Simulation summary

Compound & System & Theory & Remark & Minimum log10 ratio of the uptake rate on Mo(110) to that on HfO$_2$ at 250 °C & Upper limit of log10(R_Mo(110)/R_HfO$_2$) for uptake at 250 °C \\
\hline
bare Mo(110) surface relative to amorphous HfO$_2$ with 6.7 OH nm⁻² & initial uptake of MoO2Cl2 after the inhibitor butylphosphonic acid (100 Pa; a layer with a one-molecule gap in each cell wherever it stays), precursor at 10 Pa & transition-state theory on optB88-vdW//r²SCAN+rVV10 (no better than guessing on published processes) & r2SCAN+rVV10 missed its lab check on sticking probabilities; first steps on ideal surfaces, not a film's selectivity; one patch of a glass that a learned potential made; the limits are for a further step that takes 1 s or no time; this approach missed its lab check on selectivity; uptake on HfO2 is rough & -12.1 & -9.3 \\